SrNiF6 (space group R-3m) / HSE06 hybrid DFT / electronic permittivity 2.82 / refractive index 1.68 / birefringence 0.091 / reflectance below the gap 0.064 / electronic polarisability 8.69 Å³ per formula unit
Ba3SrNb2O9 (space group P63/mmc) / r2SCAN meta-GGA (remark: has imaginary modes) / electronic permittivity 3.81 / refractive index 1.95 / birefringence 0.093 / reflectance below the gap 0.104 / electronic polarisability 28.8 Å³ per formula unit / highest polar longitudinal frequency 819 cm-1